| Formula | Space group | Case | Theory | Remark | Result |
|---|---|---|---|---|---|
| adsorbate-free (111) surface of CoSi2 with Si/Co/Si as its top three atomic layers | - | Si atom (in H7NSi3; bonded to 3 H and N) of reacted trisilylamine (split into H7NSi3 (on Co and Si), H (on Co) and H (on Co and Si)), surface concentration Γ = 0.91 nm⁻² | RPBE ΔSCF on r2SCAN+rVV10 geometries | its lab check passed, but had no case like this; other products may be lower | Si 2p3/2 core-level binding energy relative to EF (calibrated against one experimental peak) 101.04 eV; silicon 2p3/2 core-electron binding energy shift (ΔCEBE) from the same level in the substrate 1.55 eV |
| β-silicon nitride | - | C_Si–Mg_Si center, charge -2, C1 symmetry, local vibrational mode: the highest of 3 found about its light atoms, mainly a stretch of N-C | PBEsol at r2SCAN's lattice | further local modes may be missing | ν_harm 1424 1/cm |
| alpha-quartz SiO2 | P3221 | P on Si's site next to interstitial H, charge +1, spin 1/2, about C1 symmetry, nucleus: O with 1 P at 1.55 Å and 1 Si at 1.69 Å, 1.55 Å from the atom with the most spin | hybrid DFT (HSE06) | this charge is never the stable one | ¹⁷O hyperfine coupling (Axx + Ayy + Azz)/3 -21.2 MHz; ¹⁷O dipolar hyperfine coupling T (A∥ = a_iso + 2T) -20.4 MHz; ¹⁷O quadrupolar coupling constant CQ -6.59 MHz; quadrupole asymmetry parameter 0.50; net spin within the atom's Voronoi cell 0.106 electrons; local s-channel spin population (PAW-sphere projection) 0.003 electrons |
| gaseous BH2(NEtMe) | - | name: (ethylmethylamino)borane | binary-encounter-Bethe (BEB) theory on Hartree-Fock orbitals with an ωB97M-V threshold | not checked against measurements | total electron-impact ionization cross section at 70 eV 12.5 Å²; total electron-impact ionization cross section at 100 eV 12.2 Å²; total electron-impact ionization cross section at 200 eV 9.72 Å²; total electron-impact ionization cross section at 500 eV 5.69 Å²; total electron-impact ionization cross section at 1000 eV 3.45 Å² |